Relaxed structures from a DFT study of an ordered monolayer of the phosphonic acid C6H7O3P (R-PO(OH)2 → RPO3H* + H*, R = phenyl, H* on a surface anion) on bare β-Ga2O3(010)

They can include metastable forms, forms that only their symmetry keeps from distorting, and reference structures, such as a clean host or a free molecule. Many lattices were held, and may come from another functional. Learned potentials proposed many of the starting structures, and made any amorphous part.

A slab (18 C, 24 Ga, 21 H, 45 O and 3 P atoms), relaxed in rev-vdW-DF2 with the first 20 atoms held:
111
Lattice="2.8843 11.8541 0 -5.7975 0 0 0 0 36" pbc="T T F"
O -4.342 0.069 1.014
O -4.298 3.641 1.036
O -1.664 3.983 1
O -1.263 7.878 1
O 1.372 8.219 1.035
O 1.416 11.791 1.014
Ga -4.383 1.8 1.404
Ga -0.049 4.481 1.366
Ga -2.877 7.38 1.366
Ga 1.456 10.06 1.404
Ga -1.458 0.983 2.488
Ga -2.792 4.064 2.47
Ga -0.135 7.796 2.471
Ga -1.469 10.877 2.488
O 0.099 5.854 2.574
O -3.025 6.006 2.574
O 0.068 2.008 2.723
O -2.979 2.07 2.684
O 0.053 9.79 2.684
O -2.995 9.852 2.723
O -1.638 4.06 4.113
O -1.297 7.795 4.1
O 1.293 7.98 4.139
O -1.444 11.831 4.148
O -1.488 0.043 4.157
O -4.226 3.877 4.156
Ga -0.003 4.897 4.199
Ga -2.931 6.958 4.187
Ga -4.468 1.9 4.278
Ga 1.529 9.973 4.256
Ga -0.122 7.805 5.637
Ga -1.444 1.049 5.724
O -3.031 2.055 5.727
Ga -2.802 4.047 5.673
O 0.051 5.881 5.743
O -2.986 5.968 5.722
O 0.093 9.812 5.691
Ga -1.494 10.818 5.701
O 0.149 1.977 5.803
O -3.083 9.881 5.77
O -1.622 4.031 7.232
Ga -2.941 7.041 7.231
O -1.324 7.87 7.174
O 1.247 7.957 7.215
O -1.482 0.045 7.312
Ga -4.393 1.881 7.349
O -4.201 3.887 7.273
Ga 0.009 4.84 7.285
Ga 1.439 9.978 7.283
O -1.476 11.802 7.299
O 0.031 2.106 8.744
Ga -0.147 7.854 8.679
O -2.975 9.674 8.661
O 0.08 9.773 8.689
O -3.013 2.077 8.758
Ga -2.812 4.005 8.756
O 0.078 5.93 8.818
O -2.901 6.025 8.775
Ga -1.463 10.743 8.826
Ga -1.513 1.048 8.888
H -3.602 6.319 9.406
H -3.358 9.208 9.458
H -0.407 5.444 9.554
H 0.355 2.313 9.676
O -1.372 4.229 10.284
O 1.53 7.99 10.335
O -1.553 11.614 10.436
O 1.7 11.845 10.432
O -3.793 4.254 10.51
O -0.927 7.908 10.539
H 0.712 10.51 11.14
P -5.64 0.385 11.237
P -2.501 4.521 11.317
H -1.967 6.688 11.281
P 0.388 8.305 11.313
O 0.274 1.863 11.421
H -2.869 1.716 11.653
O 0.368 9.811 11.77
H 0.521 5.473 11.859
O -2.387 5.998 11.876
H -2.504 9.382 11.906
C -2.724 2.144 12.646
C -2.494 3.52 12.793
C 0.498 6.006 12.813
C -2.594 9.953 12.834
C -2.763 11.344 12.796
C 0.44 7.408 12.857
H -2.962 0.258 13.653
C -2.798 1.331 13.772
H -0.025 1.3 13.949
H 0.593 4.186 13.95
C -5.728 0.214 13.991
C 0.547 5.276 13.996
C -2.346 4.076 14.07
C 0.421 8.071 14.091
H -2.407 8.204 14.077
H 0.375 9.159 14.122
C -2.527 9.29 14.056
H -2.188 5.148 14.179
C -2.663 1.887 15.048
C -2.433 3.255 15.196
C 0.531 5.937 15.228
C -2.613 10.014 15.249
C -2.772 11.401 15.216
C 0.463 7.33 15.274
H -2.733 1.243 15.929
H -5.715 0.118 16.147
H -2.328 3.693 16.193
H 0.57 5.359 16.155
H 0.449 7.851 16.236
H -2.556 9.491 16.208

A slab (18 C, 24 Ga, 21 H, 45 O and 3 P atoms), relaxed in rev-vdW-DF2 with the first 20 atoms held:
111
Lattice="2.8843 11.8541 0 -5.7975 0 0 0 0 36" pbc="T T F"
O -4.342 0.069 1.014
O -4.298 3.641 1.036
O -1.664 3.983 1
O -1.263 7.878 1
O 1.372 8.219 1.035
O 1.416 11.791 1.014
Ga -4.383 1.8 1.404
Ga -0.049 4.481 1.366
Ga -2.877 7.38 1.366
Ga 1.456 10.06 1.404
Ga -1.458 0.983 2.488
Ga -2.792 4.064 2.47
Ga -0.135 7.796 2.471
Ga -1.469 10.877 2.488
O 0.099 5.854 2.574
O -3.025 6.006 2.574
O 0.068 2.008 2.723
O -2.979 2.07 2.684
O 0.053 9.79 2.684
O -2.995 9.852 2.723
O -1.635 4.061 4.112
O -1.296 7.794 4.104
O 1.29 7.978 4.141
O -1.444 11.832 4.148
O -1.488 0.039 4.154
O -4.222 3.88 4.152
Ga 0 4.898 4.2
Ga -2.932 6.959 4.19
Ga -4.465 1.903 4.273
Ga 1.526 9.967 4.255
Ga -0.127 7.8 5.65
Ga -1.44 1.052 5.714
O -3.027 2.057 5.721
Ga -2.798 4.054 5.67
O 0.054 5.878 5.746
O -2.983 5.973 5.726
O 0.086 9.81 5.69
Ga -1.501 10.816 5.697
O 0.152 1.981 5.796
O -3.087 9.876 5.772
O -1.613 4.027 7.23
Ga -2.945 7.044 7.244
O -1.322 7.856 7.193
O 1.24 7.953 7.222
O -1.482 0.048 7.299
Ga -4.379 1.886 7.334
O -4.193 3.889 7.264
Ga 0.015 4.842 7.291
Ga 1.42 9.979 7.277
O -1.489 11.807 7.296
O -2.997 2.063 8.747
O 0.062 2.124 8.74
Ga -2.805 3.99 8.747
Ga -0.144 7.861 8.711
O -3.004 9.671 8.666
O 0.055 9.779 8.666
O 0.069 5.923 8.836
O -2.94 6.011 8.781
Ga -1.486 10.737 8.808
Ga -1.48 1.058 8.87
H -3.721 6.221 9.347
H -3.427 9.314 9.492
H -0.426 5.432 9.563
H 0.406 2.293 9.673
O -1.394 4.227 10.291
O -1.108 0.008 10.381
O 1.342 8.024 10.381
O -3.818 4.212 10.487
O -1.102 7.92 10.517
O -1.51 11.457 10.518
P -5.622 0.341 11.247
H -2.101 6.694 11.242
P -2.542 4.509 11.308
H -0.385 10.455 11.336
O 0.406 1.807 11.415
P 0.177 8.293 11.355
H -2.779 1.688 11.657
H 0.505 5.451 11.789
O -2.473 5.991 11.856
H -2.831 9.33 11.947
O 0.1 9.771 11.889
C -2.674 2.13 12.649
C -2.511 3.517 12.789
C 0.424 5.942 12.761
C -2.832 11.32 12.815
C 0.272 7.334 12.859
C -2.826 9.918 12.868
H -2.852 0.243 13.671
C -2.733 1.323 13.781
H 0.58 4.082 13.824
H 0.133 1.296 13.949
C 0.476 5.166 13.915
C -5.685 0.206 14.003
C -2.412 4.088 14.063
C 0.159 7.939 14.118
H -2.788 8.173 14.129
C -2.799 9.265 14.098
H -2.305 5.168 14.165
H 0.035 9.019 14.191
C -2.643 1.894 15.054
C -2.477 3.273 15.195
C 0.385 5.772 15.171
C -2.778 11.402 15.235
C 0.221 7.154 15.272
C -2.777 10.007 15.282
H -2.697 1.255 15.939
H 0.432 5.158 16.074
H -5.638 0.132 16.159
H -2.407 3.722 16.189
H -2.752 9.491 16.246
H 0.143 7.631 16.252

A slab (18 C, 24 Ga, 21 H, 45 O and 3 P atoms), relaxed in rev-vdW-DF2 with the first 20 atoms held:
111
Lattice="2.8843 11.8541 0 -5.7975 0 0 0 0 36" pbc="T T F"
O -4.342 0.069 1.014
O -4.298 3.641 1.036
O -1.664 3.983 1
O -1.263 7.878 1
O 1.372 8.219 1.035
O 1.416 11.791 1.014
Ga -4.383 1.8 1.404
Ga -0.049 4.481 1.366
Ga -2.877 7.38 1.366
Ga 1.456 10.06 1.404
Ga -1.458 0.983 2.488
Ga -2.792 4.064 2.47
Ga -0.135 7.796 2.471
Ga -1.469 10.877 2.488
O 0.099 5.854 2.574
O -3.025 6.006 2.574
O 0.068 2.008 2.723
O -2.979 2.07 2.684
O 0.053 9.79 2.684
O -2.995 9.852 2.723
O -1.492 0.03 4.147
O -4.222 3.887 4.145
O -1.629 4.071 4.1
O -1.295 7.791 4.111
O 1.293 7.976 4.147
Ga 0.003 4.912 4.207
Ga -2.931 6.956 4.203
O -1.438 11.823 4.151
Ga -4.46 1.895 4.257
Ga 1.532 9.961 4.258
Ga -2.799 4.05 5.64
Ga -1.453 1.044 5.703
O -3.032 2.056 5.696
O -2.971 5.972 5.748
Ga -0.129 7.809 5.658
O 0.1 9.797 5.709
Ga -1.48 10.815 5.711
O 0.142 1.969 5.758
O 0.064 5.896 5.754
O -3.071 9.882 5.766
O -4.183 3.892 7.238
O -1.566 4.008 7.164
O -1.325 7.844 7.235
O 1.29 7.967 7.247
O -1.476 0.057 7.298
Ga -4.434 1.877 7.292
Ga 0.041 4.873 7.315
Ga -2.935 6.984 7.306
Ga 1.496 9.988 7.295
O -1.481 11.797 7.31
O -3.076 2.045 8.681
O -0.007 2.192 8.655
Ga -2.724 3.927 8.653
Ga -0.088 7.881 8.693
O -2.934 9.728 8.69
O 0.14 9.802 8.693
Ga -1.52 1.102 8.848
O -3.027 5.839 8.786
O 0.002 5.97 8.821
Ga -1.409 10.764 8.863
H -3.273 9.207 9.484
H 0.37 2.308 9.609
H -3.069 6.225 9.7
H 0.197 5.556 9.763
O -1.113 0.192 10.446
O -1.956 3.744 10.355
O 1.803 8.042 10.435
O -1.521 11.535 10.538
O -0.69 8.07 10.59
O -5.24 2.025 11.139
O 0.182 4.983 11.149
H -1.562 6.863 11.133
H 0.963 10.651 11.068
P -5.532 0.551 11.193
O -2.126 6.045 11.339
P 0.648 8.434 11.346
P -1.279 4.678 11.386
O 0.673 9.96 11.735
H -3.628 3.257 12.329
C -5.734 0.003 12.886
H -3.243 6.825 12.905
H -1.924 0.855 13.043
C -1.684 3.99 12.989
C 0.588 7.711 12.99
H -0.894 10.942 13.031
C -2.943 3.392 13.172
H -1.419 8.455 13.363
C 1.694 7.049 13.534
C -1.118 0.334 13.566
C -1.811 11.203 13.562
C -0.548 7.944 13.781
H 0.165 4.613 13.908
C -0.811 4.151 14.069
C -3.315 2.958 14.446
H -4.286 2.475 14.586
C -4.124 6.643 14.871
C -1.963 10.878 14.912
C 1.619 11.845 14.908
C -0.557 7.545 15.117
C -1.196 3.721 15.34
H -3.266 6.104 15.279
H -2.192 0.242 15.427
H -1.152 10.364 15.433
C -2.448 3.131 15.529
C 2.652 11.19 15.583
C 0.557 6.905 15.667
H -1.443 7.735 15.728
H -0.512 3.845 16.184
H -2.745 2.791 16.525
H 2.532 10.921 16.636
H 0.545 6.592 16.714

A slab (12 C, 24 Ga, 14 H, 42 O and 2 P atoms), relaxed in rev-vdW-DF2 with the first 20 atoms held:
94
Lattice="2.8843 11.8541 0 -5.7975 0 0 0 0 36" pbc="T T F"
O -4.342 0.069 1.014
O -4.298 3.641 1.036
O -1.664 3.983 1
O -1.263 7.878 1
O 1.372 8.219 1.035
O 1.416 11.791 1.014
Ga -4.383 1.8 1.404
Ga -0.049 4.481 1.366
Ga -2.877 7.38 1.366
Ga 1.456 10.06 1.404
Ga -1.458 0.983 2.488
Ga -2.792 4.064 2.47
Ga -0.135 7.796 2.471
Ga -1.469 10.877 2.488
O 0.099 5.854 2.574
O -3.025 6.006 2.574
O 0.068 2.008 2.723
O -2.979 2.07 2.684
O 0.053 9.79 2.684
O -2.995 9.852 2.723
O -1.627 4.07 4.098
O -1.294 7.811 4.109
O 1.303 7.987 4.14
O -1.444 11.827 4.131
O -1.491 0.041 4.186
O -4.229 3.877 4.15
Ga 0.003 4.909 4.205
Ga -2.924 6.962 4.188
Ga -4.484 1.894 4.269
Ga 1.533 9.974 4.252
Ga -2.795 4.033 5.639
O -3.043 2.059 5.704
O 0.079 5.922 5.735
O -2.966 5.954 5.714
Ga -0.116 7.824 5.66
O 0.108 9.803 5.688
Ga -1.481 10.795 5.66
Ga -1.478 1.011 5.803
O 0.11 1.955 5.777
O -3.08 9.89 5.797
O -4.255 3.895 7.242
O -1.567 4.056 7.175
Ga -2.896 6.997 7.239
O -1.291 7.856 7.22
O 1.33 7.981 7.238
O -1.429 11.803 7.202
Ga -4.455 1.887 7.285
Ga 0.028 4.942 7.305
Ga 1.444 9.99 7.274
O -1.517 0.039 7.432
O -3.051 2.177 8.613
Ga -2.743 3.995 8.663
O -3.051 5.874 8.733
O 0.149 9.748 8.651
O 0.133 1.615 8.803
Ga -0.077 7.893 8.797
Ga -1.244 10.928 8.798
O 0.008 5.962 8.901
Ga -1.679 1.047 9.124
O -2.855 9.953 9.077
H -3.501 6.329 9.489
H 0.482 2.186 9.571
H -0.596 5.518 9.569
O -1.54 8.01 10.116
O 1.683 7.953 10.072
O -0.302 11.85 10.111
O -1.613 4.22 10.205
P -2.851 8.805 10.226
H -3.61 0.768 10.547
O 0.646 3.208 10.833
O -1.481 1.776 10.931
P -0.845 3.186 11.126
H 1.073 10.656 11.467
C -2.799 9.697 11.778
C 1.951 10.569 12.112
H -0.853 8.928 12.333
H -3.139 4.515 12.361
C -1.668 9.603 12.604
C -1.197 3.673 12.818
C -2.407 4.303 13.145
C 2.048 11.362 13.255
H -1.634 0.218 13.485
H 0.681 2.901 13.557
C -0.264 3.382 13.823
C -1.589 10.386 13.756
C -2.622 11.271 14.075
H -0.707 10.314 14.396
C -2.672 4.648 14.471
H -3.611 5.148 14.721
H -5.431 0.045 14.967
C -0.541 3.718 15.149
C -1.742 4.355 15.472
H 0.189 3.493 15.931
H -1.954 4.627 16.509

A slab (12 C, 24 Ga, 14 H, 42 O and 2 P atoms), relaxed in rev-vdW-DF2 with the first 20 atoms held:
94
Lattice="2.8843 11.8541 0 -5.7975 0 0 0 0 36" pbc="T T F"
O -4.342 0.069 1.014
O -4.298 3.641 1.036
O -1.664 3.983 1
O -1.263 7.878 1
O 1.372 8.219 1.035
O 1.416 11.791 1.014
Ga -4.383 1.8 1.404
Ga -0.049 4.481 1.366
Ga -2.877 7.38 1.366
Ga 1.456 10.06 1.404
Ga -1.458 0.983 2.488
Ga -2.792 4.064 2.47
Ga -0.135 7.796 2.471
Ga -1.469 10.877 2.488
O 0.099 5.854 2.574
O -3.025 6.006 2.574
O 0.068 2.008 2.723
O -2.979 2.07 2.684
O 0.053 9.79 2.684
O -2.995 9.852 2.723
O -1.628 4.07 4.098
O -1.294 7.81 4.109
O 1.302 7.987 4.14
O -1.445 11.827 4.131
O -1.491 0.041 4.186
O -4.229 3.877 4.151
Ga 0.003 4.909 4.205
Ga -2.925 6.963 4.188
Ga -4.485 1.894 4.269
Ga 1.532 9.973 4.251
Ga -2.796 4.033 5.639
O -3.043 2.059 5.705
O 0.078 5.922 5.735
O -2.968 5.955 5.715
Ga -0.117 7.823 5.661
O 0.105 9.802 5.688
Ga -1.484 10.794 5.661
Ga -1.479 1.011 5.803
O 0.11 1.954 5.778
O -3.083 9.889 5.796
O -4.256 3.894 7.244
O -1.568 4.056 7.174
Ga -2.897 6.998 7.239
O -1.292 7.857 7.222
O 1.329 7.982 7.237
O -1.429 11.801 7.203
Ga -4.454 1.886 7.286
Ga 0.027 4.942 7.306
Ga 1.436 9.99 7.27
O -1.518 0.038 7.432
O -3.049 2.176 8.612
Ga -2.743 3.995 8.661
O -3.051 5.874 8.732
O 0.147 9.748 8.652
O 0.135 1.608 8.806
Ga -0.077 7.893 8.799
Ga -1.246 10.928 8.801
O 0.006 5.962 8.9
Ga -1.679 1.046 9.127
O -2.855 9.955 9.089
H -3.502 6.33 9.487
H 0.484 2.18 9.573
H -0.596 5.516 9.568
O 1.684 7.947 10.067
O -1.539 8.011 10.122
O -0.302 11.852 10.112
O -1.606 4.219 10.199
P -2.852 8.802 10.23
H -3.611 0.77 10.548
O 0.651 3.203 10.831
O -1.481 1.779 10.936
P -0.84 3.187 11.125
H 1.055 10.637 11.46
C -2.819 9.681 11.789
C 1.924 10.548 12.116
H -3.123 4.543 12.346
H -0.88 8.909 12.366
C -1.7 9.58 12.631
C -1.187 3.693 12.813
C -2.39 4.34 13.131
C 2.003 11.329 13.268
H -1.684 0.181 13.493
H 0.687 2.919 13.562
C -0.253 3.414 13.821
C -1.642 10.349 13.794
C -2.681 11.23 14.106
H -0.771 10.27 14.449
C -2.648 4.715 14.451
H -3.581 5.227 14.694
H -2.621 11.85 15.004
C -0.521 3.783 15.14
C -1.716 4.436 15.454
H 0.21 3.568 15.923
H -1.919 4.736 16.485

A slab (12 C, 24 Ga, 14 H, 42 O and 2 P atoms), relaxed in rev-vdW-DF2 with the first 20 atoms held:
94
Lattice="2.8843 11.8541 0 -5.7975 0 0 0 0 36" pbc="T T F"
O -4.342 0.069 1.014
O -4.298 3.641 1.036
O -1.664 3.983 1
O -1.263 7.878 1
O 1.372 8.219 1.035
O 1.416 11.791 1.014
Ga -4.383 1.8 1.404
Ga -0.049 4.481 1.366
Ga -2.877 7.38 1.366
Ga 1.456 10.06 1.404
Ga -1.458 0.983 2.488
Ga -2.792 4.064 2.47
Ga -0.135 7.796 2.471
Ga -1.469 10.877 2.488
O 0.099 5.854 2.574
O -3.025 6.006 2.574
O 0.068 2.008 2.723
O -2.979 2.07 2.684
O 0.053 9.79 2.684
O -2.995 9.852 2.723
O -1.636 4.064 4.121
O -1.321 7.813 4.072
O 1.297 7.989 4.126
O -1.494 0.039 4.156
O -4.23 3.873 4.157
Ga -0.001 4.903 4.222
Ga -2.939 6.951 4.19
O -1.428 11.828 4.154
Ga -4.466 1.897 4.257
Ga 1.548 9.978 4.267
Ga -0.133 7.828 5.569
Ga -1.443 1.017 5.735
O -3.015 2.059 5.723
Ga -2.802 4.045 5.684
O -3.016 5.947 5.709
O 0.116 9.797 5.7
Ga -1.447 10.83 5.726
O 0.153 1.934 5.779
O 0.029 5.923 5.751
O -3.064 9.947 5.791
O -1.417 7.877 7.105
O 1.353 7.998 7.163
Ga -4.377 1.882 7.28
O -4.255 3.923 7.254
O -1.639 4.138 7.269
Ga -2.946 6.895 7.288
Ga 1.549 9.985 7.34
O -1.406 11.779 7.339
O -1.506 0.046 7.354
Ga -0.006 4.958 7.382
Ga -0.112 7.835 8.441
O 0.143 1.907 8.711
O -3.031 2.148 8.666
O 0.069 9.639 8.665
Ga -2.844 4.025 8.795
Ga -1.521 1.163 8.868
O -3.159 5.952 8.908
O 0.092 6.099 8.884
O -3.017 9.918 8.93
Ga -1.368 10.789 8.924
H -4.172 6.025 9.119
H 0.509 2.531 9.419
H 2.246 9.925 9.816
O -4.777 3.813 10.24
O -1.562 3.958 10.209
O -1.43 0.634 10.642
O -0.845 11.418 10.585
P -0.27 4.07 11.028
H -2.127 6.287 11.134
O 1.333 10.015 11.15
P 0.582 11.316 11.257
H -0.814 2.125 11.828
C -1.284 6.53 11.783
C -0.223 5.62 11.917
O -0.399 2.955 12.177
H -2.072 8.457 12.351
H -4.372 1.094 12.516
C -1.249 7.746 12.469
C 0.873 5.932 12.734
H -4.09 5.231 12.826
C 0.311 11.826 12.955
C -3.654 0.803 13.285
C -0.163 8.048 13.295
C 0.894 7.144 13.427
H 2.094 10.829 13.668
H -0.132 9 13.828
C 1.25 11.471 13.935
H 1.749 7.388 14.062
C -3.798 1.269 14.591
H -4.643 1.917 14.839
C -1.782 0.09 15.239
C -2.864 0.913 15.567
H 1.836 11.672 16.001
H -2.975 1.283 16.589

A slab (6 C, 24 Ga, 7 H, 39 O and 1 P atoms), relaxed in rev-vdW-DF2 with the first 20 atoms held:
77
Lattice="2.8843 11.8541 0 -5.7975 0 0 0 0 36" pbc="T T F"
O -4.342 0.069 1.014
O -4.298 3.641 1.036
O -1.664 3.983 1
O -1.263 7.878 1
O 1.372 8.219 1.035
O 1.416 11.791 1.014
Ga -4.383 1.8 1.404
Ga -0.049 4.481 1.366
Ga -2.877 7.38 1.366
Ga 1.456 10.06 1.404
Ga -1.458 0.983 2.488
Ga -2.792 4.064 2.47
Ga -0.135 7.796 2.471
Ga -1.469 10.877 2.488
O 0.099 5.854 2.574
O -3.025 6.006 2.574
O 0.068 2.008 2.723
O -2.979 2.07 2.684
O 0.053 9.79 2.684
O -2.995 9.852 2.723
O -4.222 3.869 4.147
O -1.603 4.044 4.076
O -1.32 7.811 4.083
O 1.298 7.99 4.149
O -1.431 11.829 4.148
O -1.5 0.036 4.152
Ga 0.014 4.915 4.214
Ga -2.939 6.942 4.218
Ga -4.48 1.89 4.266
Ga 1.549 9.973 4.263
Ga -2.771 4.023 5.593
Ga -0.149 7.83 5.603
Ga -1.468 1.013 5.731
O -3.041 2.049 5.732
O -2.971 5.925 5.743
O 0.043 5.924 5.74
O 0.109 9.814 5.722
Ga -1.462 10.852 5.721
O 0.142 1.903 5.798
O -3.073 9.965 5.796
O -1.527 3.938 7.129
O -1.397 7.905 7.137
O -4.288 3.879 7.198
O 1.358 7.968 7.186
O -1.528 0.062 7.35
Ga -4.44 1.906 7.329
Ga 1.496 9.962 7.312
O -1.4 11.82 7.336
Ga -0.012 4.985 7.375
Ga -2.918 6.871 7.379
Ga -2.843 4.122 8.485
Ga -0.079 7.736 8.501
O 0.083 9.593 8.732
O -3.015 2.285 8.823
Ga -1.578 1.127 8.898
O 0.106 1.966 8.901
O -2.912 5.865 8.91
O 0.007 5.985 8.902
O -3.049 9.889 8.879
Ga -1.368 10.724 8.851
H 2.203 10.284 9.614
H -5.153 1.669 9.677
O 1.252 11.822 10.325
O -1.284 11.749 10.381
H -1.76 9.3 11.155
P 0 11.709 11.336
H -1.283 6.903 11.53
C -0.789 9.007 11.563
C -0.531 7.652 11.79
C 0.18 9.981 11.854
C 0.691 7.262 12.349
O -2.917 0.87 12.403
H 0.901 6.203 12.514
C 1.383 9.583 12.456
C 1.63 8.231 12.708
H 2.132 10.335 12.719
H -3.229 7.933 13.179

A slab (6 C, 24 Ga, 7 H, 39 O and 1 P atoms), relaxed in rev-vdW-DF2 with the first 20 atoms held:
77
Lattice="2.8843 11.8541 0 -5.7975 0 0 0 0 36" pbc="T T F"
O -4.342 0.069 1.014
O -4.298 3.641 1.036
O -1.664 3.983 1
O -1.263 7.878 1
O 1.372 8.219 1.035
O 1.416 11.791 1.014
Ga -4.383 1.8 1.404
Ga -0.049 4.481 1.366
Ga -2.877 7.38 1.366
Ga 1.456 10.06 1.404
Ga -1.458 0.983 2.488
Ga -2.792 4.064 2.47
Ga -0.135 7.796 2.471
Ga -1.469 10.877 2.488
O 0.099 5.854 2.574
O -3.025 6.006 2.574
O 0.068 2.008 2.723
O -2.979 2.07 2.684
O 0.053 9.79 2.684
O -2.995 9.852 2.723
O -1.612 4.038 4.071
O -1.326 7.827 4.071
O 1.298 8.005 4.139
O -1.497 0.042 4.163
O -4.236 3.856 4.15
Ga 0.005 4.909 4.21
Ga -2.942 6.952 4.209
O -1.431 11.817 4.158
Ga -4.483 1.875 4.281
Ga 1.554 9.985 4.261
Ga -2.79 4.015 5.584
Ga -0.147 7.84 5.578
O -3.044 2.027 5.73
O -2.975 5.93 5.722
O 0.04 5.938 5.719
O 0.111 9.831 5.737
Ga -1.476 0.993 5.768
O 0.155 1.846 5.834
O -3.077 9.978 5.799
Ga -1.465 10.864 5.752
O -1.534 3.971 7.091
O -1.396 7.927 7.107
O 1.343 7.963 7.142
O -4.301 3.889 7.162
Ga -0.012 4.987 7.347
Ga -2.917 6.888 7.344
Ga 1.491 9.95 7.31
O -1.509 0.041 7.416
Ga -4.443 1.892 7.375
O -1.388 11.773 7.413
Ga -2.853 4.153 8.446
Ga -0.078 7.71 8.454
O -2.978 2.311 8.675
O 0.129 9.538 8.83
O -3.004 9.724 8.806
Ga -1.554 1.17 8.931
O 0.124 1.957 8.943
O -2.929 5.893 8.877
O -0.009 5.975 8.887
Ga -1.358 10.638 8.9
H 2.282 9.825 9.637
H -5.132 1.956 9.834
O -2.086 0.382 10.519
O -1.523 11.256 10.617
O -4.208 1.867 11.112
P -3.499 0.545 11.225
H 1.594 10.994 12.574
C -3.194 0.102 12.935
C 0.838 11.249 13.32
H -5.035 1.028 13.594
C -4.153 0.458 13.896
C 1.018 10.892 14.656
H 1.916 10.345 14.953
C -3.968 0.094 15.229
C 0.057 11.237 15.609
H -4.715 0.374 15.975
H 0.201 10.955 16.655
